Formula & Space group & Case & Method & Surface energy γ [J m-2] \\
\hline
CuAu-ordered Ga2AsP & P-4m2, #115 & (210) surface & DFT (r2SCAN) & 1.0 \\